Calculated properties

## orthorhombic KMo₃Si₂O₉ (Ama2)
r2SCAN results
ρ: 4.55 g/cc
energy relative to the most stable decomposition products: 72 meV atom⁻¹
E_coh per atom: 5.84 eV per atom

## trigonal V₆C₅ (vanadium carbide) (P3₁12)
r2SCAN results
shear modulus of elasticity: 186 GPa
Young's modulus: 447 GPa